{"compound": "YNbN2", "space_group": "No. 156", "system": "P3m1 order with 12% unlike pairs", "method": "MACE-MPA-0 (machine-learned potential)", "G_Hill [GPa]": 126.2, "VRH-averaged elastic modulus E [GPa]": 319.9, "maximum zone-centre vibrational frequency of the computational cell [cm⁻¹]": 618.0, "relative energy E_rel (reference: P63/mmc ordering) [meV per atom]": 172.4, "Poisson's ratio (Voigt–Reuss–Hill average)": 0.268, "speed of sound (longitudinal, polycrystalline) [km s⁻¹]": 7.564}
{"compound": "CaIn2Bi2", "space_group": "No. 194", "method": "HSE06", "G_Hill [GPa]": 20.09, "VRH-averaged elastic modulus E [GPa]": 50.78, "C11 [GPa]": 65.40, "C12 [GPa]": 22.57, "C13 [GPa]": 21.87, "C33 [GPa]": 59.15}
{"compound": "Pt5CuP", "space_group": "No. 123", "system": "on the lattice of Pt5AgP", "method": "PET-OMat-S (machine-learned potential)", "G_Hill [GPa]": 48.25, "VRH-averaged elastic modulus E [GPa]": 132.0, "C11 [GPa]": 223.3, "C12 [GPa]": 164.3, "C13 [GPa]": 126.4, "C33 [GPa]": 220.2}
{"compound": "ordered Hg0.25Mg0.75S0.75Te0.25", "space_group": "No. 156", "method": "PBEsol", "G_Hill [GPa]": 14.23, "VRH-averaged elastic modulus E [GPa]": 39.03, "C11 [GPa]": 73.25, "C12 [GPa]": 43.68, "C13 [GPa]": 37.26, "C33 [GPa]": 74.25}
{"compound": "Hf4NbCrN6", "space_group": "No. 38", "method": "PET-OMat-S (machine-learned potential)", "G_Hill [GPa]": 117.5, "VRH-averaged elastic modulus E [GPa]": 299.4, "Poisson's ratio (Voigt–Reuss–Hill average)": 0.274, "speed of sound (longitudinal, polycrystalline) [km s⁻¹]": 5.706, "transverse acoustic velocity vT in polycrystalline form [km s⁻¹]": 3.185, "Debye temperature (elastic) [K]": 471.0}
{"compound": "Sc5MnPd4", "space_group": "No. 123", "method": "SevenNet-l3i5 (machine-learned potential)", "G_Hill [GPa]": 23.32, "VRH-averaged elastic modulus E [GPa]": 65.24, "C11 [GPa]": 130.2, "C12 [GPa]": 89.20, "C13 [GPa]": 96.15, "C33 [GPa]": 146.0}
{"compound": "TaCoGe2", "space_group": "P4/nmm", "method": "SevenNet-0 (machine-learned potential)", "G_Hill [GPa]": 53.48, "VRH-averaged elastic modulus E [GPa]": 146.6, "C11 [GPa]": 234.0, "C12 [GPa]": 179.6, "C13 [GPa]": 159.2, "C33 [GPa]": 237.0}
{"compound": "CoCu6", "space_group": "R-3m", "method": "MACE-MPA-0 (machine-learned potential)", "G_Hill [GPa]": 51.08, "VRH-averaged elastic modulus E [GPa]": 136.2, "C11 [GPa]": 233.7, "C12 [GPa]": 104.3, "C13 [GPa]": 75.75, "C33 [GPa]": 245.9}